compound  space group  system  functional  remark  average volume per atom [Å^3/atom]
Rb₂K₂SeS  Pmn2₁, #31  -1% isotropic strain within the (010) plane  PBEsol  -  32.9
SrIrZn  Imma, #74  -  r2SCAN  -  19.5
CrB-type ScSi  Cmcm  at 5 GPa  r2SCAN  -  17.3
D03 Mn3Ga  Fm-3m  -  HSE06  not the ground state; doubtful  16.5